According to r²SCAN, SnAlV4 in P4/mmm (remark: The state that began with all its spins parallel has lost its moments, and lies 38 meV per spin above this order in r2SCAN, which is far more than parallel spins do in the model. So its spins don't follow the model, and none of these values can be relied on) has a Curie–Weiss temperature of 1260 K.
According to r²SCAN, Sn2AuRh2 in P4/mbm has an EFG asymmetry (Rh) of 0.18, an EFG Vzz (Au) of 17.5 ×10²¹ V/m², an EFG asymmetry (Au) of 0.00, an absolute value of eQV_zz/h at the gold nucleus of 232 MHz and a highest Au NQR frequency of 116 MHz.
At the r²SCAN level, HfIr4Zn2Sn in P4/mmm shows an EFG Vzz (Hf) of -6.26 ×10²¹ V/m², an absolute value of eQV_zz/h at the hafnium nucleus of 510 MHz, a highest Hf NQR frequency of 109 MHz, an EFG Vzz (Ir) of 15.4 ×10²¹ V/m² and an EFG asymmetry (Ir) of 0.13.
At the r²SCAN level, SrTi4As6O24 in R-3 (at a temperature of 300 K) shows a phonon frequency at 50% of cumulative κ_lat (grain size 100 nm) of 84 cm^-1 and a phonon frequency at 90% of cumulative κ_lat (grain size 100 nm) of 301 cm^-1.
According to r²SCAN, AuCsF6 in R-3 has an absolute value of eQV_zz/h at the gold nucleus of 6.43 MHz and a highest Au NQR frequency of 3.22 MHz.
According to HSE06+SOC, holes in In2O3 in Pnma has a maximum S²σ/τ at 600 K of 26 ×10¹⁰ W/(m K² s) and a maximum S²σ/τ at 900 K of 29 ×10¹⁰ W/(m K² s).
According to r²SCAN with HSE06 band edges, Si in an interstitial position in monoclinic HfO2 (growth conditions most conducive to defect formation) has a ΔHf (EF = E_VBM + Eg/2) of 1.41 eV.
According to r²SCAN+U, Co2O3H3Cl in C2/m (at a temperature of 300 K) has a percent 4-phonon contribution to τ⁻¹ of heat-carrying phonons of 9 and a percentage of κ_lat carried by phonon coherences of 6.
According to r²SCAN+SOC, fluorite-type FeSi2 has a magnetocrystalline anisotropy K of 0.047 MJ/m³.
According to HSE06+SOC, holes in CdBr2 in P6_3mc has a maximum S²σ/τ at 300 K of 22 ×10¹⁰ W/(m K² s), a maximum S²σ/τ at 600 K of 34 ×10¹⁰ W/(m K² s) and a maximum S²σ/τ at 900 K of 40 ×10¹⁰ W/(m K² s).
At the r²SCAN level, BiRbCsF6 in P-31c shows a formation enthalpy of -2.60 eV atom⁻¹.
At the r²SCAN+rVV10 shifted to the HSE06 gap level, 2H-TaS2 in P63/mmc shows an absorption threshold for vertical transitions at α = 10 μm⁻¹ of 0.59 eV.